| Crystal | Symmetry | Method | Result |
|---|---|---|---|
| ThTlF5 | P21/c, monoclinic | DFT-r2SCAN | electron effective mass along [010] 0.86 m_0; me* (5° from [001]) 6.7 m_0; electron mass in a direction 5° away from the perpendicular to the b–c plane 19 m_0 |
| C2H5CdN3O5S | P-1, triclinic | r²SCAN+rVV10 | EFG Vzz (S) 1.25 ×10²¹ V/m²; ηQ(S) 1; absolute value of eQV_zz/h at the sulfur nucleus 2.10 MHz; S NQR frequency ν_NQR (highest line) 1.21 MHz |